Formula & Functional & d(Sn-Cl) for the reacting bond of reactant 1 [Å] & BO_Mayer(Sn–Cl) of the reacting bond in reactant 1 & Hirshfeld charge q_Sn in reactant 1 [e] & R_H–O (reacting bond in reactant 2) [Å] & H-O Mayer BO (reacting bond, reactant 2) \\
\hline
protolytic elimination of HCl from Sn(OH)Cl$_3$ + H$_2$O to form Sn(OH)$_2$Cl$_2$ in the gas phase & ωB97X-D3(BJ) & 2.28 & 1.04 & 0.63 & 0.96 & 1.00 \\